Calculated properties

formula  space group  case  functional  remark  result
K4H2ClBr  P2/m  -  HSE06  -  computed band-gap energy 4.63 eV
Sn2Cu2Ag  P-6m2  -  HSE03  -  density of states within about 0.2 eV of the Fermi energy 0.324 states/eV per atom
TiZrZn2O6  R3  -  HSE06  -  lowest q = 0 optical phonon frequency ν_opt (minus sign if imaginary) 104.8 1/cm
TiGeSi2O8  Immm  +1.6% biaxial strain in the (001) plane, other dimensions held  r2SCAN+D3(BJ)  -  computed band-gap energy 2.12 eV
HgCu2SiSTe2Se  Cm  +2.4% shear strain between [001] and [010]  r2SCAN  without LO-TO splitting  maximum zone-center phonon frequency (no LO-TO splitting) 470 1/cm
AlRu2Nb  Fm-3m  +1.5% biaxial strain in the (001) plane  LDA  without LO-TO splitting  maximum zone-center phonon frequency (no LO-TO splitting) 311 1/cm
MgSr5  P4/mmm  on the lattice of Ca5Mg  r2SCAN  -  density of states within about 0.2 eV of the Fermi energy 0.998 states/eV per atom; directionally averaged bare plasma frequency 2.238 eV; Drude ħω_p (ab-plane component) 2.536 eV; c-axis Drude plasma frequency 1.472 eV; ρ × λ (directional average) 36.12 10⁻¹⁶ Ω m²; bulk resistivity × MFP, basal plane 29.84 10⁻¹⁶ Ω m²
In2Ni4Ti4SbAs  I-4  -  HSE06  -  heat of formation -0.58 eV atom⁻¹
RhAgS2  P3m1  -  r2SCAN  -  atomic volume 18.1 Å3/atom
Cu2GeSTe2  Imm2  +3% uniaxial strain along [001], other dimensions held  r2SCAN  -  lowest q = 0 optical phonon frequency ν_opt (minus sign if imaginary) 55.36 1/cm
Al2C  P-3m1  -  r2SCAN  -  atomic volume 12.2 Å3/atom
V2Ni2PtPd  Pmm2  -1.5% biaxial strain in the (100) plane  r2SCAN+SOC  -  density of states within about 0.2 eV of the Fermi energy 0.806 states/eV per atom; strain energy 7.184 meV/atom; direction-averaged in-plane stress σ_ip (positive for tension) -5.796 GPa